According to r2SCAN, the (310) surface plane of Ru₂Mo (Cmcm) has an E_surf of 2.67 J/m².
According to r2SCAN+rVV10, the (31-1) surface of AgMg2InSe4 (Cm) has an E_surf of 0.55 J/m².
At the r2SCAN level, the (0001) surface plane of NiZr₅Sb₃ (P6₃/mcm) (no spin) shows an E_surf of 1.42 J/m².
According to r2SCAN+rVV10, the (100) surface of SrLa2Se4 (I-42d) (remark: may be polar) has an E_surf of 1.02 J/m².
According to r2SCAN+rVV10, the (100) surface of Ca3GaAs3 (Pnma) (remark: may be polar) has an E_surf of 1.10 J/m².
According to r2SCAN, the (0001) surface of Ti2CO (R-3m) has an E_surf of 1.73 J/m².
At the r2SCAN level, the (013) surface of K2CuVSe4 (Fddd) shows an E_surf of 0.20 J/m².
According to r2SCAN, the (101) surface plane of tetragonal garnet calcium metagermanate (remark: may be polar) has an E_surf of 1.45 J/m².
According to r2SCAN, the (011) surface plane of Sn₂Nb (Fddd) has an E_surf of 1.07 J/m².
At the r2SCAN level, the (01-11) surface of Ti4In2CN (P-3m1) shows an E_surf of 1.90 J/m².
According to r2SCAN+rVV10, the (0001) surface plane of Sb₂Si₃O₉ (P6₃/m) has an E_surf of 0.38 J/m².
At the r2SCAN level, the (101̄0) surface plane of Al₃Pd₂U (P6/mmm) shows an E_surf of 1.54 J/m².
According to r2SCAN+rVV10, the (100) surface of CsTeF5 (Pbcm) has an E_surf of 0.20 J/m².
According to r2SCAN, the (213̄1) surface plane of Chevrel-phase Mo₆YbS₈ (remark: perhaps lowered by a distortion) has an E_surf of 0.63 J/m².
At the r2SCAN level, the (001) surface plane of ordered TiGe₀.₁₂₅Si₀.₈₇₅ (P1̄) shows an E_surf of 1.87 J/m².
According to r2SCAN+rVV10, the (132) surface plane of ordered Cd₀.₈Zn₀.₂Te (I4̄) has an E_surf of 0.38 J/m².
At the r2SCAN level, the (110) surface plane of Cu3Au-type CdPt₃ shows an E_surf of 1.49 J/m².
At the r2SCAN level, the (001) surface plane of SnPdLi₄ (Cmcm) shows an E_surf of 0.76 J/m².
At the r2SCAN level, the (122) surface of Mg4Te3S (Pmm2) shows an E_surf of 0.41 J/m².
According to r2SCAN, the (213̄1) surface plane of Ni₃Co₃Fe (P6₃/m) has an E_surf of 2.51 J/m².
According to r2SCAN, the (113) surface of Pt5TlSi (P4/mmm) has an E_surf of 1.47 J/m².
At the r2SCAN level, the (101̄2) surface plane of Sn₃NiZr₅ (P6₃/mcm) (no spin) shows an E_surf of 1.56 J/m².
At the r2SCAN level, the (123̄2) surface plane of Ca₇GeTa₁₂O₃₈ (R3) shows an E_surf of 0.85 J/m².
At the r2SCAN level, the (211) surface of Ba7SrTi8O24 (I4mm) shows an E_surf of 1.09 J/m².
At the r2SCAN level, the (111) surface plane of SnAu₃ (I4/mmm) shows an E_surf of 0.48 J/m².
At the r2SCAN+rVV10 level, the (0001) surface plane of Sn₂Sb₂Se₅ (P3̄m1) shows an E_surf of 0.16 J/m².
At the r2SCAN+U level, the (001) surface plane of tetragonal spinel cobalt manganite shows an E_surf of 1.01 J/m².
At the r2SCAN level, the (112) surface plane of Fe₂ScBC (Cmcm) shows an E_surf of 2.06 J/m².
At the r2SCAN level, the (041) surface plane of Fe₂MnGe₃ (Cmmm) shows an E_surf of 1.41 J/m².
According to PBEsol, the (210) surface plane of AlPtMgLi (F4̄3m) has an E_surf of 1.34 J/m².
At the r2SCAN+rVV10 level, the (101̄1) surface plane of rhodium monotelluride (RhTe) (P6₃/mmc) shows an E_surf of 0.65 J/m².
According to r2SCAN, the (311) surface plane of cubic Laves phase lanthanum dialuminide has an E_surf of 1.14 J/m².